First-principles data

DFT (PBEsol) run on ordered Sc₀.₅Ga₂.₅BN₄ in P3m1, keeping the ScAl₅B₂N₈ lattice finished: electron band mass = 0.78 mₑ
r2SCAN meta-GGA run on β-Li3N in P63/mmc, +1.5% shear strain between [11-20] and [1-100] finished: electron band mass = 0.35 mₑ
SG4 run on ZnTiN2 in Pna21 finished: electron band mass = 0.92 mₑ
r2SCAN meta-GGA run on marcasite FeS₂, uniaxial strain ∥ [010]: +2.4% finished: electron band mass = 1.54 mₑ
v2-sregTM run on CsMg₂Cd₂As₃ in P4̄m2 (remark: doubtful) finished: electron band mass = 0.37 mₑ
TASK run on C2Cl4N3As in Cmcm finished: electron band mass = 1.71 mₑ
GLLB-SC run on Cd2Zn2S3Se in P3m1 finished: electron band mass = 0.16 mₑ
PBEsol+D3 run on Li₂BeSiTe₄ in P1, +1.5% (001) biaxial strain finished: electron band mass = 0.51 mₑ
HISS run on C₁₀H₆B₂F₄N₄ in C2/m, under 4 GPa pressure finished: electron band mass = 3.17 mₑ
PBEsol+D3(BJ) run on C₁₇H₁₀N₅O₈Se₄ in P1̄ (remark: doubtful) finished: electron band mass = 6.61 mₑ
r2SCAN meta-GGA run on LuSiO in R-3m, +2.25% shear strain between [11-20] and [1-100] finished: electron band mass = 0.27 mₑ
SCAN+rVV10 run on KAuCl₄ in C2/c (remark: doubtful) finished: electron band mass = 5.12 mₑ
r²SCAN+D3(BJ) run on CsMg₃CdSb₃ in Pmm2 finished: electron band mass = 0.24 mₑ
EV93 run on CuAlSnSe₄ in Imma finished: electron band mass = 0.14 mₑ
rVV10 run on C₅FeO₅ in C2/c, biaxially strained by +2.4% in the (100) plane, cell otherwise fixed finished: electron band mass = 4.92 mₑ
r2SCAN meta-GGA run on K₃SbO₄ in P4̄3n finished: electron band mass = 0.50 mₑ
r²SCAN+D3(BJ) run on ScPS₄ in P1̄, -0.75% (001) biaxial strain finished: electron band mass = 0.99 mₑ
r2SCAN meta-GGA run on alpha-SnS, -0.8% (001) biaxial strain finished: electron band mass = 0.29 mₑ [experimental value: unstrained SnS (orthorhombic, Pnma): electron mass 0.45 m_e (density-of-states)]
r2SCAN meta-GGA run on ScTlSe₂O₈ in P3̄m1 finished: electron band mass = 0.66 mₑ
HISS run on fcc Ar in Fm-3m finished: electron band mass = 0.61 mₑ [experimental value: electron mass 0.45 m_e (solid, from Wannier series of methyl iodide impurity, impurity absorption spectra)]
BEEF-vdW run on CO2-III in Cmce, at 6 GPa finished: electron band mass = 1.45 mₑ
DFT-LDA run on α-cristobalite SiO₂ finished: electron band mass = 0.53 mₑ [experimental value: SiO2 (amorphous): electron mass 0.5 m_e (film, tunnelling effective mass, thermally grown thin oxide, Fowler-Nordheim tunnelling)]
r2SCAN meta-GGA run on Mg3CdF8 in Cmmm finished: electron band mass = 0.59 mₑ
r²SCAN+D3(BJ) run on C3H6O in P21/c, at 1.5 GPa (remark: doubtful) finished: electron band mass = 2.91 mₑ